When OSeTlY [Pmm2] is calculated with DFT (PBE), the longest distance from Tl to its first shell of neighbours is 3.019 Å.
When AsGaPTl [Pmm2] (-0.75% biaxial strain in the (001) plane) is calculated with DFT (PBEsol), the longest distance from Tl to its first shell of neighbours is 2.647 Å and the strain normal to the (001) plane is 0.762 %.